Computed values

tetragonal lithium indium selenide (LiInSe2) (space group #140) | PET-OMAD-S (machine-learned potential) | lowest zone-center optical phonon frequency (negative if imaginary) -134.2 cm-1
B2 RuAl (space group Pm-3m), -1.2% biaxial strain in the (001) plane | DFT (PBEsol) | lowest zone-center optical phonon frequency (negative if imaginary) 328.6 cm-1
Nb3CrC2 (space group Cm) | PET-OMat-S (machine-learned potential) | lowest zone-center optical phonon frequency (negative if imaginary) 153.1 cm-1
antifluorite Li2S (space group Fm-3m) | DFT (PBE) | lowest zone-center optical phonon frequency (negative if imaginary) 321.2 cm-1 | average high-frequency dielectric constant 3.887
tungsten disulphide (WS2), 2D sheet, strained -1% along both in-plane axes | DFT (PBE) | lowest zone-center optical phonon frequency (negative if imaginary) 285.0 cm-1
rhombohedral Li2Cr3NbO8 (space group #166) | MACE-MPA-0 (machine-learned potential) (remark: not the ground state) | lowest zone-center optical phonon frequency (negative if imaginary) 91.14 cm-1
W3MoO12 (space group P4), +1.5% biaxial strain in the (001) plane | MACE-MPA-0 (machine-learned potential) | lowest zone-center optical phonon frequency (negative if imaginary) -173.2 cm-1
trigonal MgCd2Cu3O6 (space group #156) | MACE-MPA-0 (machine-learned potential) | lowest zone-center optical phonon frequency (negative if imaginary) 24.01 cm-1